ZrTiTe₃ in Cmc2₁
functional: r2SCAN+rVV10
Zr 4d partial density of states at the Fermi level per eV per Zr atom: 0.25
Ti 3d partial density of states at the Fermi level per eV per Ti atom: 0.44
Te 5s partial density of states at the Fermi level per eV per Te atom: 0.003
Te 5p partial density of states at the Fermi level per eV per Te atom: 0.065

CsInPuSe₃ in P2₁/m
functional: r2SCAN+rVV10
In 5s partial density of states at the Fermi level per eV per In atom: 0.12
In 5p partial density of states at the Fermi level per eV per In atom: 0.092
Pu 6d partial density of states at the Fermi level per eV per Pu atom: 0.037
Pu 5f partial density of states at the Fermi level per eV per Pu atom: 1.70
Se 4p partial density of states at the Fermi level per eV per Se atom: 0.15

BaSr2Re2O9 in R-3m
functional: DFT-r2SCAN
Ba 5d partial density of states at the Fermi level per eV per Ba atom: 0.068
Sr 4d partial density of states at the Fermi level per eV per Sr atom: 0.060
Re 5d partial density of states at the Fermi level per eV per Re atom: 1.35
O 2p partial density of states at the Fermi level per eV per O atom: 0.19

Ni₂PtGe in I4/mcm
functional: DFT-r2SCAN
Ni 3d partial density of states at the Fermi level per eV per Ni atom: 0.50
Pt 5d partial density of states at the Fermi level per eV per Pt atom: 0.27
Ge 4s partial density of states at the Fermi level per eV per Ge atom: 0.015
Ge 4p partial density of states at the Fermi level per eV per Ge atom: 0.092

LaNi₂Al₁₀ in Cmcm
functional: DFT-r2SCAN
La 5d partial density of states at the Fermi level per eV per La atom: 0.76
La 4f partial density of states at the Fermi level per eV per La atom: 0.22
Ni 3d partial density of states at the Fermi level per eV per Ni atom: 0.54
Al 3p partial density of states at the Fermi level per eV per Al atom: 0.25

V6FeCo in I4/mmm
functional: DFT-r2SCAN
V 3d partial density of states at the Fermi level per eV per V atom: 0.59
Fe 3d partial density of states at the Fermi level per eV per Fe atom: 0.38
Co 3d partial density of states at the Fermi level per eV per Co atom: 0.30

La₂NCl in R3̄m
functional: DFT-r2SCAN
La 5d partial density of states at the Fermi level per eV per La atom: 0.38
La 4f partial density of states at the Fermi level per eV per La atom: 0.081
N 2p partial density of states at the Fermi level per eV per N atom: 0.023
Cl 3p partial density of states at the Fermi level per eV per Cl atom: 0.022

CaCu₂BS₄ in I4̄2m
functional: DFT-r2SCAN
Ca 3d partial density of states at the Fermi level per eV per Ca atom: 0.060
Cu 3d partial density of states at the Fermi level per eV per Cu atom: 0.72
B 2p partial density of states at the Fermi level per eV per B atom: 0.051
S 3p partial density of states at the Fermi level per eV per S atom: 0.52